First-principles data

InP (indium(III) phosphide), pair made of silicon at the indium position and a vacancy on the phosphorus sublattice, ground-state structure at each charge state q; HSE06 (remark: it may have changed its form); Ev-referenced +1/0 charge-state transition energy at -2% biaxial strain in the (001) plane, most favourable orientation: 0.548 eV
zinc blende ZnS in F-43m, pair made of aluminum at the zinc position and a hydrogen interstitial defect, ground-state structure at each charge state q; HSE06 (remark: the pair may not be bound; it may have changed its form; not checked against measurements); Ev-referenced +2/0 charge-state transition energy at -2% biaxial strain in the (001) plane, most favourable orientation: 1.341 eV